DFT results

Task: estimate the PBEsol on r2SCAN geometries result for Ga substituted at the Pd position in non-crystalline Pd80Si20 (mean value over the sites sampled) (remark: the same calculation in r2SCAN missed its lab check; a learned potential made the glass; some hops end in hardly any well; only 1 site gave a value; sites were chosen for an easy hop of the host's atom).
Answer: vacancy-hop activation energy relative to Pd self-diffusion (migration barrier difference minus binding energy) 0.15 eV